Calculated properties

When a Ga atom (bonded to 4 O; 2.33 Å from the defect) at an O vacancy with two H 3.9 and 4.1 Å away (charge 0; as two H on metals; the missing O was bonded to 3 Ga; the metals nearest to the vacant site are Ga at 2.1 Å, Ga at 2.1 Å, Ga at 2.8 Å, Ga at 2.9 Å and Ga at 2.9 Å) in amorphous In-Ga oxide (In:Ga = 1:5) is calculated with DFT (r2SCAN) (remark: not checked against measurements; a learned potential made the glass; includes a lasting rearrangement of the glass; with the core hole its sign may differ), the Ga 1s XPS binding energy shift (initial-state approximation) referenced to the mean of all Ga sites in the defect-free film is 0.04 eV and the initial-state Ga 1s core-level shift (CLS) from the same atom's binding energy in the pristine structure is 0.07 eV.

When the reaction SiH2CH3* → SiH2* + CH3* (decomposition of an adsorbed fragment; the group's CH3 moves to a surface Si atom that is two bonds from its site, and its Si atom bonds to a surface Si atom that is bonded to its site) at two neighbouring rebonded atoms at a step's foot (Si-SiH2CH3 and Si-H) on stepped Si(001)-(2×1) (rebonded SB steps, otherwise clean) (4.73 nm² surface cell) is calculated with rev-vdW-DF2//r2SCAN+rVV10 (remark: not checked against measurements; a bare dimer is flat rather than buckled in some state; its electronic state is in doubt; the steps were kept buckled, though a level form with spins is lower in some methods), the reaction energy ΔE is -0.69 eV and the reaction energy to the product at the most stable site found is -0.17 eV.

When monoclinic (P21/c) ZrO2 with Ce on 12.5% of the cation sites, with the dopants filling adjacent cation planes in turn, normal to the polar phase's a axis (stress-free, Zr28Ce4O64 cell) is calculated with r2SCAN+rVV10 (remark: not checked against measurements), the bulk modulus (Voigt–Reuss–Hill average) is 150 GPa and the polycrystalline shear modulus in the Hill approximation is 86 GPa.

When a defect pair of magnesium incorporated on the hafnium sublattice and sulfur incorporated on the oxygen sublattice in baddeleyite-type HfO₂ (charge -1, spin 1/2, on the O site with 3 Hf at a mean 2.08 Å, about C1 symmetry, nucleus: Hf with 6 O at 2.09 to 2.22 Å and 1 S at 2.47 Å, 2.47 Å from the atom with the most spin) is calculated with DD-PBE0 on HSE06 geometries (remark: this charge is never the stable one; the isotropic part lacks core polarization), the Hf-177 isotropic HFCC is -14.2 MHz and the ¹⁷⁷Hf dipolar HFC A_dip (A∥ = A_iso + 2A_dip) is -0.58 MHz.